Calculated properties

* CuPt-ordered GaP₀.₅As₀.₅: r²SCAN calculated minimum direct band gap 1.440 eV; vs experiment: GaP0.5As0.5 (alloy, F-43m): smallest direct gap = 2.04 eV (polycrystal, 1e+17 carriers per cm³, 300 K, electroreflectance)
* RaAuSF [P4/nmm]: mBJ calculated minimum direct band gap 1.191 eV
* trigonal ordered Cs₀.₅Rb₁.₅KAs [P3m1, No. 156]: HSE06 calculated minimum direct band gap 0.622 eV
* monoclinic Cd₃In₂GaP₃Se₃ [Cm, No. 8], P = 2 GPa: HSE06 calculated minimum direct band gap 1.568 eV